Simulation summary

W in No. 223, interstitial Pd (Pd(i)) diffusion by RPBE on r²SCAN geometries (remark: not checked against measurements) -> transition-state solution energy of Pd, highest saddle, vs. elemental bulk Pd 7.55 eV
Zr in No. 194, interstitial Cr (Cr(i)) diffusion by PBEsol on r²SCAN geometries (remark: not checked against measurements) -> transition-state solution energy of Cr, highest saddle, vs. elemental bulk Cr 2.17 eV
TiB2 in No. 191, interstitial Au (Au(i)) diffusion by r²SCAN (remark: not checked against measurements; may not be converged with the cell's size) -> transition-state solution energy of Au, highest saddle, vs. elemental bulk Au 14.31 eV
TaN in No. 189, interstitial Fe (Fe(i)) diffusion by PBEsol on r²SCAN geometries (remark: not checked against measurements; may not be converged with the cell's size; a lower path may be missing) -> transition-state solution energy of Fe, highest saddle, vs. elemental bulk Fe 7.48 eV
HfB2 in No. 191, interstitial Cr (Cr(i)) diffusion by r²SCAN (remark: not checked against measurements; may not be converged with the cell's size) -> transition-state solution energy of Cr, highest saddle, vs. elemental bulk Cr 11.91 eV